Calculated properties

We ran B2GP-PLYP-D3(BJ)//ωB97X-D3(BJ) on the gas-phase dissociative ionization e⁻ + AsHMe → AsH⁺ + CH3 + 2 e⁻ (remark: not checked against measurements) and found that its thermodynamic threshold energy at 0 K is 11.92 eV.